DFT results

compound, symmetry, system, functional, remark, result
Y3AlC3, Pmma, "r2SCAN structure, axes b < a < c", LAK, "without dispersion, so weakly bound layers or chains may lie too far apart", areal ballistic conductance for transport normal to the (111) plane 0.341 ×10¹⁵ S/m²
polar orthorhombic (Pca21) HfO2 with Bi on 6.25% of the cation sites and compensating vacancies on 1.56% of the O sites, -, "stress-free, one quasi-random Hf30Bi2O63 cell, uniform polarization reversal through the tetragonal structure", r2SCAN, not checked against measurements; the tetragonal structure is distorted, "polarisation switching barrier 84.8 meV per formula unit; E_reversed − E_initial (dopants fixed in place) 46.9 meV per formula unit; spontaneous polarisation along c, taken as half the switched charge 46.3 μC/cm2"
4H-SiC, "P6_3mc, #186", "boron at an interstitial site, N↑ − N↓ equivalent to 0 μB at q = +3 and 1 μB at q = +2, higher-lying local minimum at q = +3", r2SCAN, this method missed its lab check, (+3/+2) defect level above the top of the valence band 0.35 eV; (+3/+2) defect level below the bottom of the conduction band 2.25 eV
"SiOCH, modeled as methylated amorphous SiO2 with 2.8 Si-CH3 and 1.4 OH per nm²", -, "dicarbonyl(cyclopentadienyl)(ethyl)ruthenium adsorbed, 1.45 nm² periodic slab model", ωB97M-V//r2SCAN+rVV10, not checked against measurements; one patch of a glass that a learned potential made; the slab may have a lower form, non-dissociative adsorption energy (negative if bound) -0.78 eV
"Mo (110), bare", -, "MoCl5 adsorbed on a full inhibitor layer of acetylacetone (enol) (bound by Hacac → C5H7O2* + ½ H2; 3.3 per nm²), 1.54 nm² periodic slab model", rev-vdW-DF2//r2SCAN+rVV10, "not checked against measurements; the adsorbed precursor is ionized, so this holds only at about one per cell", non-dissociative adsorption energy (negative if bound) -1.47 eV
CC(O)O* → CO2* + C* on Rh(211), -, -, RPBE//rev-vdW-DF2, not checked against measurements, ΔE_rxn (species adsorbed separately) -0.03 eV
otherwise bare GaAs(110), -, "reaction H2(g) + CH3* → H* + CH4(g) (exchange with a surface group; the molecule's H atom bonds to the surface group's C atom, and the rest of the molecule stays on the surface) at a surface Ga atom, co-adsorbed H on an adjacent As, slab supercell with 1.35 nm² surface area per side", r2SCAN+rVV10, -, Bader partial charge of the reacting gallium atom at the transition state 0.88 e; Bader partial charge of the reacting carbon atom at the transition state -0.45 e
polar orthorhombic (Pca21) Hf0.5Zr0.5O2 with Ce on 6.25% of the cation sites, -, "(001) film at +1% biaxial strain, one quasi-random Hf15Zr15Ce2O64 cell, uniform polarization reversal with the polar and spacer layers swapping roles", r2SCAN+rVV10, not checked against measurements, "polarisation switching barrier 53.2 meV per formula unit; E_reversed − E_initial (dopants fixed in place) -0.2 meV per formula unit; spontaneous polarisation along c, taken as half the switched charge 47.8 μC/cm2"
orthorhombic WP2, "Cmc2_1, #36", "after r2SCAN structural relaxation, unit cell with a < c < b", LAK, -, vF (Fermi-surface average) 4.75 ×10⁵ m/s
AlB2-type VB2, P6/mmm, r2SCAN structure, r2SCAN + Boltzmann transport with a constant relaxation time, this method missed its lab check on Hall coefficients for a constant mean free path, "low-field ordinary Hall constant at 295 K for a field applied along the a direction (positive if hole-like) -1.08 ×10⁻¹⁰ m³/C; ordinary weak-field Hall coefficient at 295 K with the field along the c axis (negative for electron-like carriers) -1.11 ×10⁻¹⁰ m³/C; orientation-averaged normal Hall coefficient at 295 K (low field, negative for n-type conduction) -1.09 ×10⁻¹⁰ m³/C"
amorphous Al2O3 with 7.2 OH per nm², -, "reaction [C6H6N]* + MoO2Br2 → Br* + [C6H6N]MoO2Br at a full inhibitor layer of aniline (bound by aniline + OH* → C6H6N* + H2O; 4.5 per nm²), 1.11 nm² cell, gas at 10 Pa", transition-state theory on rev-vdW-DF2//r2SCAN+rVV10, "not checked against measurements; from a constrained structure, not a true saddle; one patch of a glass that a learned potential made; the slab has a lower form; the top may be a constrained point on the way into the layer; with estimated vibrations", Arrhenius activation energy referenced to the adsorbed state at 400 °C 1.70 eV; log10 of the rate constant from the adsorbed state in s⁻¹ at 400 °C -0.6; log10 γ (γ = reaction probability per collision) at 400 °C -17.0
TiN, Fm-3m, "(5 -1 1) surface, unreconstructed, vicinal to (100), lowest-energy edge termination in PBEsol at midway chemical potentials, whose least coordinated atom is N with 3 neighbours, with 0.5 more N atoms per period than the crystal and its terraces would have", LDA on rescaled PBEsol geometries, not checked against measurements, work function Φ 4.28 eV
aqueous cleavage of the Si-O bond of Si(CH2SiH3)(OH)2-OSiH3 (a cluster model of a low-k film or a silane's monolayer) by HF, -, "with 3 extra explicit water molecules and 1 M etchant, via an associative route other than the lowest route identified", LC-ωPBE-D3(BJ)/SMD//B3LYP-D4, this method missed its lab check, Δ‡G at 25 °C (greatest increase from the reactants or any preceding local minimum) 70.0 kJ mol⁻¹
"reaction MoH2F3(g) + e⁻ → MoH2F2⁺(g, rearranged) + F⁻(g) + e⁻", -, -, r2SCAN-D4//ωB97X-D3(BJ), not checked against measurements, 0 K thermochemical threshold energy 10.28 eV
gas-phase dissociation VMe⁺ → V⁺ + CH3, -, -, ωB97M-V//ωB97X-D3(BJ), not checked against measurements; a structure keeps a stray imaginary mode, reaction energy for dissociation at 0 K 2.17 eV
gaseous Zn(SiCl3)Cl⁺, -, "doublet, cation of: chloro(trichlorosilyl)zinc", ωB97X-D3(BJ), -, Hirshfeld charge on Zn 0.61 e; Hirshfeld charge on the trichlorosilyl ligand 0.55 e; q_Hirshfeld(terminal Cl on central Zn) -0.16 e; Hirshfeld spin population ρ_spin(Zn) 0.30; Hirshfeld spin population on the trichlorosilyl ligand 0.62; spin population (Hirshfeld) of the terminal chlorine attached to the central zinc 0.08
amorphous In-Zn oxide (In:Zn = 1:3), -, "O atom (bonded to 2 In and 2 Zn; 3.45 Å from the defect) at interstitial H (charge -1; as a hydroxyl; nearest metals Zn at 2.6 Å, In at 2.7 Å, In at 2.8 Å, Zn at 2.9 Å and Zn at 2.9 Å)", LAK on r2SCAN geometries, "such values missed their lab check; a learned potential made the glass; it may ionize in a larger cell; metals trap two of the electrons, and in HSE06 such forms are almost never as stable as charge +1", NQCC C_Q for ¹⁷O 1.99 MHz
amorphous In-Ga oxide (In:Ga = 1:5), -, "O atom (bonded to 3 Ga at 1.81 to 2.07 Å), defect-free, quenched sample 1", r2SCAN, such values missed their lab check; a learned potential made the glass, NQCC C_Q for ¹⁷O 6.26 MHz; η (EFG) 0.10
gaseous GaCl3(py), -, py: pyridine, PBE0-D3(BJ), -, "r(Ga-Cl) between the central atom and the ligand 2.150 Å; r(Ga-N) between the central atom and the ligand 2.035 Å; q_IAO of the central Ga 0.77 e; q_Bader(Ga), central atom 1.68 e"
amorphous InGaZnO4 (cooled at 270 K/ps), -, "O atom (bonded to 2 In and 1 Zn; to 3 In and 1 Zn without the defect; 3.87 Å from the defect) at interstitial H (charge -1; as a hydroxyl; nearest metals Ga at 2.5 Å, Ga at 2.6 Å, Zn at 2.6 Å, In at 2.7 Å and Ga at 2.8 Å)", HSE06 on r2SCAN geometries, "such values missed their lab check; a learned potential made the glass; it may ionize in a larger cell; metals trap two of the electrons, and in HSE06 such forms are almost never as stable as charge +1; includes a lasting rearrangement of the glass", NQCC C_Q for ¹⁷O 4.49 MHz
gaseous GaEt3(OMe2), -, -, PBE0-D3(BJ), -, "permanent dipole moment 3.44 D; E(HOMO) -6.31 eV; calculated ε_LUMO − ε_HOMO 5.96 eV; ZPE 724.0 kJ mol⁻¹; standard absolute molar entropy, 298 K 555 J/(mol K); harmonic frequency of the strongest IR band 3022 cm^-1"
gas-phase dissociative ionization e⁻ + Si(OMe)(OEt) → Si(OEt)⁺ + OCH3 + 2 e⁻, -, -, B2GP-PLYP-D3(BJ)//ωB97X-D3(BJ), not checked against measurements, 0 K thermochemical threshold energy 10.78 eV
single interstitial Nb atom in a-Ta4N5, -, "initial guess: largest voids, structure relaxed, mean across sites", RPBE on r2SCAN geometries, the same calculation in r2SCAN missed its lab check; a learned potential made the glass; single hops understate the barrier to diffusion, minimum single-hop barrier 1.78 eV; saddle-point solution energy of the lowest-barrier hop vs. bulk Nb 1.76 eV
diamond-cubic Ge, Fd-3m, "interstitial Ge, at the measured lattice, charge +1, spin 1/2, about Cs symmetry, nucleus: Ge with 4 Ge at 2.41 to 2.45 Å, 2.41 Å from the atom with the most spin", HSE06, this charge is never the stable one; the isotropic part lacks core polarization, isotropic component of the germanium-73 hyperfine tensor -17.1 MHz; b(⁷³Ge) (hyperfine tensor with A∥ = a + 2b) -2.76 MHz